Computed values

crystal	symmetry	theory	remark	Pugh's ductility index (B/G)	longitudinal elastic wave velocity (v$_l$) [km/s]	shear-wave speed c$_s$ [km/s]	average sound speed v$_{avg}$ [km/s]	Debye temperature θ$_D$ [K]	minimum lattice thermal conductivity κ$_{min}$ [W/m·K]
tetragonal intermetallic Pd$_9$Zn$_2$Bi	P4/mmm, No. 123	r²SCAN	metallic, and in good metals electrons carry most of the heat	4.34	4.23	1.78	2.01	240	0.70